First-principles data

Crystal	Space group	Case	Theory	Remark	Result
GaNiMn	P63/mmc, #194	Cr_Mn defect, 1 in 12	DFT (PBEsol)	-	density of states within about 0.4 eV of the Fermi level 0.691 states/eV per atom; spin polarisation near the Fermi level -16.74 %; net spin moment of the cell 36.8 μB; largest spin moment on one atom 2.960 μB
Ta2ZrN3	P-62m	(10-10) surface, 9.2 Å film	DFT (PBE)	-	surface energy 2.8 J/m2
Al2PAs (11-20) surface	P3m1, #156	9.8 Å film	DFT (LDA)	-	electron affinity 4.1 eV
sodium indium double tungstate	P2, #3	-	HSE06+D3(BJ)-ATM	-	calculated widest gap near the Fermi level 4.677 eV; calculated gap between filled and empty levels 4.677 eV
δ-MgB2H8	-	-	PBE0	-	calculated band gap 7.4 eV
YInAlGaO6	R3	Zn substituting for In, 1 in 4	DFT (PBE)	-	net spin moment of the cell 1 μB; largest spin moment on one atom 0.136 μB
monoclinic hafnium dioxide	P21/c, #14	Nb_Hf defect, 12.5% Nb	DFT (PBE)	-	net spin moment of the cell 0.999 μB; largest spin moment on one atom 0.698 μB
Ga3P2Sb	P3m1, #156	-	rSCAN	doubtful: it includes the strain energy of another functional's geometry	formation energy -0.3 eV/atom
corundum-type dititanium trioxide	R-3c, #167	Ti_i^{0} defect, 40-atom cell	DFT (PBE)	-	largest shift of a host atom 0.309 Å
Ni2GaAs	Pmn21	(100) surface, 6.9 Å film	DFT (PBE)	-	mean distance to the nearest neighbour 2.341 Å; distance between the film's outermost nuclei 5.595 Å; shortest distance between two atoms 2.307 Å
AlGa2P2As (010) surface	Cm, #8	5.9 Å film	DFT (PBE)	doubtful: it includes the strain energy of another functional's geometry	surface energy 0.8 J/m2
Ge3Si3N8	P-6	C substituting for N (next to 3 Si), 12.5% C	DFT (r2SCAN)	doubtful	net spin moment of the cell 0.111 μB; largest spin moment on one atom 0.051 μB